First-principles data

| Crystal | Space group | Case | Method | D(E) averaged from about 0.4 eV below to about 0.4 eV above E$_{F}$ [states/eV per atom] |
|---|---|---|---|---|
| AuCu5Ga2 | I4/mmm | neutral Au-on-Ga antisite, 32-atom cell | HISS | 0.223 |
| LaPt$_{4}$Zn | Cmmm | - | r2SCAN+SOC | 0.430 |
| V$_{4}$Cr$_{3}$Ir | P4/mmm | - | r2SCAN | 0.567 |
| RhSn$_{2}$ | I4/mcm | Pd replacing Rh, 1 in 8 | N12 | 0.382 |